DFT (r2SCAN) run on LaIn3 [Pm-3m, no. 221] finished: shear modulus = 30 GPa, Young's modulus = 76 GPa